Simulation summary

Within r2SCAN, cadmium diphosphide in I4122 is found to have an average Bader volume per Cd atom of 21.7 Å^3 and an average Bader volume per P atom of 22.8 Å^3. Ta5Zn in Cmmm was studied in r2SCAN, where its average Bader volume per Ta atom equals 17.7 Å^3 and its average Bader volume per Zn atom equals 15.6 Å^3. PtSe4V in Cm was studied in r²SCAN+rVV10, where its formation energy from the elements equals -0.60 eV per atom. Within r2SCAN, Co2Hf3 in C2/m is found to have an average Bader volume per Hf atom of 16.5 Å^3 and an average Bader volume per Co atom of 18.3 Å^3. Within r2SCAN, Ca3Pd2As4 in C2/m is found to have an ε2 at 0.5 eV excluding the intraband (Drude) term of 12, an ε2 at 0.75 eV excluding the intraband (Drude) term of 4.4, an ε2 at 1 eV excluding the intraband (Drude) term of 4.7, an ε2 at 1.25 eV excluding the intraband (Drude) term of 5.1, an ε2 at 1.5 eV excluding the intraband (Drude) term of 5.3 and an ε2 at 2 eV excluding the intraband (Drude) term of 16. Within r2SCAN, Sr2CuF6 in Pba2 is found to have a hole effective mass along the a axis of 24 m_0. Within r²SCAN+U+rVV10, Br6Pb2V in R-3 is found to have a shortest V–Br distance of 2.63 angstrom and a shortest Pb–Br distance of 3.03 angstrom. CsF9Hg3 in P6/mmm was studied in r2SCAN, where its average Bader volume per Cs atom equals 41.8 Å^3, its average Bader volume per Hg atom equals 16.6 Å^3 and its average Bader volume per F atom equals 16.7 Å^3. C6N4O in P21/c was studied in r²SCAN+rVV10 shifted to the HSE06 gap, where its threshold energy for direct absorption of 1 per micrometer equals 5.94 eV, its calculated absorption onset energy minus bandgap equals 0.13 eV, its threshold energy for direct absorption of 10 per micrometer equals 6.01 eV, its α_direct at λ = 589 nm equals 0.00 per μm and its limiting efficiency of a 0.5-micrometre-thick solar cell based on the direct absorption spectrum equals 0.0 %. Within r²SCAN + SOC, Fe4MgNb in F-43m is found to have a spin contribution to the magnetization of 1.03 T. Within r2SCAN, IrRh3Ti4 in P4/mmm is found to have a Re(ε) at 633 nm of 2.7 and an ε″(633 nm) of 23. Ca2Pd5SbZn2 in P4/mbm was studied in r2SCAN, where its average Bader volume per Ca atom equals 13.0 Å^3, its average Bader volume per Pd atom equals 20.8 Å^3, its average Bader volume per Zn atom equals 13.1 Å^3 and its average Bader volume per Sb atom equals 22.9 Å^3. CaCuGdS2Se in Cmcm was studied in r²SCAN shifted to the HSE06 gap, where its calculated absorption onset energy minus bandgap equals 0.57 eV, its threshold energy for direct absorption of 10 per micrometer equals 3.35 eV, its α_direct at λ = 589 nm equals 0.00 per μm and its limiting efficiency of a 0.5-micrometre-thick solar cell based on the direct absorption spectrum equals 10.4 %. Within r2SCAN, Ti3Mn2Rh in P4/mmm is found to have a resistivity × MFP, worst axis of 24.5 ×10⁻¹⁶ Ω m² and a spin polarization of the current of -19 %. Within r2SCAN, Sr2Mg3Ga in R-3m is found to have a rigidity modulus of 20.6 GPa, a Young's modulus E of 50.6 GPa, a Poisson's ratio ν of 0.23, a ρ_calc of 3.08 g/cm3, a modulus of hydrostatic compression of 30.8 GPa and an A^U of 0.25. Mo2IrPd in Pmm2 was studied in r2SCAN, where its 400–700 nm absorption cross section per volume of a sphere in water in the small-particle limit equals 7.7 μm²/μm³ and its 700–1350 nm absorption cross section per volume of a sphere in water in the small-particle limit equals 3.9 μm²/μm³. Within r2SCAN, ordered Mn2In0.5Ga0.5C in P-6m2 is found to have an ε2 at 3 eV excluding the intraband (Drude) term of 16 and an ε2 at 5 eV excluding the intraband (Drude) term of 15. Within r2SCAN, Ag2HfF6 in P21/c is found to have an elastic stiffness constant C11 of 24.8 GPa, an elastic stiffness constant C12 of 19.4 GPa, an elastic stiffness constant C13 of 13.3 GPa, an elastic stiffness constant C22 of 29.0 GPa, an elastic stiffness constant C23 of 17.8 GPa and an elastic stiffness constant C33 of 20.2 GPa. Within r²SCAN+rVV10, Cs2S2SeV in C2/m is found to have a 3p-projected electron count per S site in the occupied bands of 4.8 and an occupied S 3p band center relative to the valence band maximum of -2.90 eV. CoZn8 in I4/mmm was studied in r2SCAN, where its rigidity modulus equals 29.6 GPa, its Young's modulus E equals 81.1 GPa, its Poisson's ratio ν equals 0.37, its ρ_calc equals 8.00 g/cm3, its modulus of hydrostatic compression equals 103 GPa and its A^U equals 7.4. Within r2SCAN, InMg4Sn3 in Pmmm is found to have a D(EF) with spin-orbit interaction of 0.37 per eV per atom. Within r2SCAN, Au7In4Pd in P-1 is found to have a Pd 4d PDOS at EF (states/eV/Pd atom) of 0.24, an Au 5d PDOS at EF (states/eV/Au atom) of 0.083, an In 5s PDOS at EF (states/eV/In atom) of 0.12 and an In 5p PDOS at EF (states/eV/In atom) of 0.40. CoPt2Ti3 in P4/mmm was studied in r2SCAN, where its resistivity × MFP, worst axis equals 33.2 ×10⁻¹⁶ Ω m² and its spin polarization of the current equals 18 %. Na3EuBr6 in R3 was studied in r²SCAN+rVV10, where its electron band mass equals 12.00 m_0.